{"formula": "Eu₃AsSe₂", "sg": "Immm, #71", "xc": "r²SCAN+rVV10", "ħω_p [eV]": 1.53, "rms electron group velocity at EF [×10⁵ m/s]": 1.46, "interconnect figure of merit ρλ [×10⁻¹⁶ Ω m²]": 32.4, "smallest principal plasma frequency [eV]": 1.30, "highest plasma frequency ωp in any direction [eV]": 1.75, "ρλ product along the best axis [×10⁻¹⁶ Ω m²]": 25.9}